First-principles data

With r2SCAN+rVV10, we obtain for BaPTe3 [P21/c] a lowest Γ-point optical vibrational wavenumber of 38 cm^-1 and a top of the phonon spectrum at Γ with the LO–TO correction applied of 400 cm^-1.

With DFT-r2SCAN, we obtain for LiRhF4 [I41md] a net spin moment of 0.00 μB/atom.